Computed values

We ran r²SCAN with HSE06 band edges on a vacant F site (Va_F) in MoTmO₄F in C2/m (remark: further charges may be stable) and found that its emission width at 300 K (hole capture at charge 0) is 0.76 eV.